1. CsLiB2C14 [Pmm2, #25]: r2SCAN rigidity modulus 74 GPa, Young's modulus 183 GPa